Calculated properties

## free-standing Hf0.5Zr0.5O2 slab (parent phase: monoclinic P21/c, orientation: (101), cation layers: 8), alternating Hf/Zr atomic layers, clean surfaces
r²SCAN+rVV10 results
remark: not checked against measurements
ECoN in cation layer 1 from the surface (mean of both sides): 4.8
ECoN in cation layer 2 from the surface (mean of both sides): 5.85
ECoN in cation layer 3 from the surface (mean of both sides): 6.7
ECoN in cation layer 4 from the surface (mean of both sides): 6.6

## free-standing (010) slab of polar orthorhombic (Pca21) HfO2 with 6 cation layers, ε_biaxial = +1.5%, bare slab, polar axis ∥ [001]
r²SCAN+rVV10 results
remark: not checked against measurements; it may have no barrier to the lower form; only metastable
ECoN in cation layer 1 from the surface (mean of both sides): 5.3
ECoN in cation layer 2 from the surface (mean of both sides): 6.8
ECoN in cation layer 3 from the surface (mean of both sides): 6.8